Calculated properties

crystal	space group	case	theory	result
orthorhombic Al2Ge2SrZr(010) surface	Imm2	d_slab = 8.5 Å	GGA-PBE	near-Fermi-level density of states (DOS, window half-width ≈ 0.2 eV) 0.470 states/eV per atom
WMoSe4	C2/m	sheet, 1 layer	PBE+D3(BJ)	ionization energy 5.17 eV